Simulation summary

* an interstitial O2 molecule in amorphous Ga-Zn oxide (Ga:Zn = 1:1), at a site beside a void where it rests at charge 0 as a triplet O2 molecule, with O bonded to Zn at 2.36 Å, and O bonded to no metal: DD-PBE0 (remark: a learned potential made the glass; not checked against measurements, and a related check on crystals missed; one site in one model) trap depth E$_{c}$ − E$_{t}$ (0/2-) 1.46 eV, trap depth E$_{c}$ − E$_{t}$ (0/-) 1.59 eV, trap depth E$_{c}$ − E$_{t}$ (-/2-) 1.33 eV
* interstitial oxygen in amorphous indium gallium oxide (In:Ga = 2:1), where it rests as peroxide at charge 0, bond lengths O–In 2.18, 2.23, 2.26 Å on one oxygen end and O–In 2.17, 2.43, 2.56 Å on the other: DD-PBE0 (remark: a learned potential made the glass; not checked against measurements, and a related check on crystals missed; a single hole may be bound too weakly; one site in one model; a lower form of another sort isn't counted) trap depth E$_{c}$ − E$_{t}$ (-/2-) 2.03 eV, trap level E$_{t}$ − E$_{v}$ (-/2-) 1.31 eV